{"formula": "CoRhNi4Si6", "sg": "I4/mmm", "xc": "r²SCAN", "remark": "doubtful: the cell and its end members may not have kept one structure", "energy of mixing from CoNi2Si3 and RhNi2Si3 in the P4/mmm structure [meV/atom]": 21.71}